Computed values

A Si atom (bonded to O and 3 C) of intact adsorbed SiMe3(OEt) on dehydrated a-SiO<sub>2</sub> (strained, exposed Si sites, 1.4 free OH nm⁻²) (surface concentration Γ = 0.69 nm⁻²) was studied in r²SCAN ΔSCF on r²SCAN+rVV10 geometries (remark: its lab check passed, but had no case like this; one small patch, and a learned potential made the glass; the surface is metastable, as it has a lower form), where its Si 2p3/2 core ionization energy (relative to the vacuum level of the surface with no adsorbate, calibrated using one experimental peak) equals 107.54 eV, its ΔE<sub>B</sub>(Si 2p3/2) relative to the substrate line equals -1.28 eV, its Si 2p3/2 CLS in the initial-state approximation, relative to the substrate peak equals -1.02 eV and its Si 2p3/2 final-state shift vs. the substrate line equals -0.26 eV.
Within DFT-r2SCAN, Ta at the Σ19 (116)[1-10] symmetric tilt grain boundary in bcc Mo (solute replacing Mo at 3.8 Å from the GB plane, coverage of 1 atom per 0.61 nm²) (remark: this method missed its lab check) is found to have a segregation energy relative to a substitutional site in bulk Mo (negative = favorable segregation) of 0.06 eV.